{"formula": "initially unpassivated tungsten (110) surface with fluorine adsorbed to an areal density of 10.6 atoms/nm²", "case": "reaction F(g) → F(surface), lateral cell area of 0.85 nm²", "xc": "RPBE//r²SCAN+rVV10", "remark": "r2SCAN+rVV10 missed its lab check", "mean reaction energy between zero coverage and this coverage [eV]": -4.51}
{"formula": "InP (110) surface, bare before adsorption, with 8.2 × 10¹⁴ Cl atoms/cm² adsorbed", "case": "reaction 1/2 Cl2(g) → Cl(surface), lateral cell area of 1.47 nm²", "xc": "rev-vdW-DF2//r²SCAN+rVV10", "remark": "r2SCAN+rVV10 missed its lab check on metals; a rebuilt layer, which a real surface needn't reach", "mean reaction energy between zero coverage and this coverage [eV]": -1.62, "mean reaction energy between 5.4 nm⁻² and this coverage [eV]": -1.27}
{"formula": "initially bare Si(100), with buckled dimers (p(2×2)), after adsorbing 5.1 Cl per nm²", "case": "reaction 1/2 Cl2(g) → Cl(surface), 1.18 nm² cell", "xc": "rev-vdW-DF2//r²SCAN+rVV10", "remark": "r2SCAN+rVV10 missed its lab check on metals", "mean reaction energy between zero coverage and this coverage [eV]": -2.61, "mean reaction energy between 3.4 nm⁻² and this coverage [eV]": -2.64}
{"formula": "α-quartz SiO2(0001) with an initial geminal silanol density of 9.7 OH nm⁻², following HF adsorption at 2.8 nm⁻²", "case": "reaction HF(g) → HF(surface, split or whole), lateral cell area of 1.44 nm²", "xc": "r²SCAN+rVV10", "remark": "not checked against measurements", "mean reaction energy between zero coverage and this coverage [eV]": -0.78, "mean reaction energy between 1.4 nm⁻² and this coverage [eV]": -0.82}
{"formula": "initially bare TiN(100), after replacing 5.6 N per nm² by 3 F each", "case": "reaction N(surface) + 3 HF(g) → 3 F(surface) + NH3(g), 0.71 nm² cell", "xc": "RPBE//r²SCAN+rVV10", "remark": "not checked against measurements; a rebuilt layer, which a real surface needn't reach", "mean reaction energy between zero coverage and this coverage [eV]": -2.85, "mean reaction energy between 2.8 nm⁻² and this coverage [eV]": -3.18}
{"formula": "initially unpassivated platinum (111) surface with chlorine adsorbed to an areal density of 11.2 atoms/nm²", "case": "reaction 1/2 Cl2(g) → Cl(surface), lateral cell area of 0.80 nm²", "xc": "RPBE//r²SCAN+rVV10", "remark": "r2SCAN+rVV10 missed its lab check; a rebuilt layer, which a real surface needn't reach; r2SCAN+rVV10's magnetism here may be an artefact", "mean reaction energy between zero coverage and this coverage [eV]": -0.68, "mean reaction energy between 7.5 nm⁻² and this coverage [eV]": -0.55}
{"formula": "initially clean amorphous InGaZnO4 with 6.0 O atoms per nm² each replaced by 2 F", "case": "reaction O(surface) + 2 HF(g) → 2 F(surface) + H2O(g), lateral cell area of 1.16 nm²", "xc": "RPA@PBEsol//r²SCAN+rVV10", "remark": "not checked against measurements; one patch of a glass that a learned potential made", "mean reaction energy between zero coverage and this coverage [eV]": -1.62}
{"formula": "β-phase Si3N4(0001) with 6.0 nm⁻² NH2 and 6.0 nm⁻² NH, with 0.7 nm⁻² NH2 exchanged for F", "case": "reaction NH2(surface) + HF(g) → F(surface) + NH3(g), lateral cell area of 1.50 nm²", "xc": "RPBE//r²SCAN+rVV10", "remark": "not checked against measurements", "mean reaction energy between zero coverage and this coverage [eV]": -1.14}